LDA predicts that trigonal RaP2O6 (P-31m) (remark: doubtful: it includes the strain energy of another functional's geometry) has a formation energy of -2.70 eV/atom. LDA predicts that rhombohedral Mg6HgSe3Te4 (R3m) (remark: doubtful: it includes the strain energy of another functional's geometry) has a formation energy of -0.83 eV/atom. SevenNet-0 (machine-learned potential) predicts that tetragonal ordered Rb0.5Na0.5HCl2 (I422) has a formation energy of -1.22 eV/atom. PET-MAD-S 1.6 (machine-learned potential) predicts that rhombohedral CaZnAsH (R-3m) has a formation energy of -0.80 eV/atom. r2SCAN gives tetragonal Ag2AuTlTiTe4 (P-42m) a formation energy of -0.35 eV/atom. r2SCAN gives orthorhombic Zr6Ag3Al2In (Cmmm) a formation energy of -0.26 eV/atom. BEEF-vdW gives Sn3SSe2 (C2/c) a formation energy of -0.46 eV/atom. HSE06 predicts that orthorhombic Zr4Zn3AgIn4 (Imm2) has a formation energy of -0.32 eV/atom. PBEsol gives SrCaAg2Ga2 (P-3m1) a formation energy of -0.39 eV/atom. HSE06 gives cubic TiIrCu4 (F-43m) a formation energy of -0.13 eV/atom. HSE06 gives orthorhombic CuPt3 (Pmmm) (remark: doubtful: it includes the strain energy of another functional's geometry) a formation energy of -0.11 eV/atom. r2SCAN predicts that hexagonal TiAl2 (P6/mmm) has a formation energy of -0.35 eV/atom.